Computed values

Calculations on Zn<sub>3</sub>InSi (P-1) with r2SCAN yield a volume per atom of 19 A^3/atom.

Calculations on KRu<sub>3</sub>Mo<sub>2</sub>O<sub>14</sub> (R-3m) with r²SCAN+U, by a search for non-collinear orders yield a net magnetic moment (non-collinear calculation) of 0.00 μB per formula unit.